{"formula": "Pb2SSe", "sg": "No. 166", "xc": "GGA-PBEsol", "density [g/cm³]": 8.104, "mean distance to the nearest neighbour [Å]": 2.978, "lattice constant a [Å]": 4.239, "lattice constant c [Å]": 20.76, "mean distance from the Pb site to its 6 nearest neighbours [Å]": 2.997}
{"formula": "SnP", "sg": "I4mm", "case": "-3% biaxial strain in the (001) plane", "xc": "GGA-PBE", "remark": "without LO-TO splitting", "highest zone-center phonon [cm⁻¹]": 248}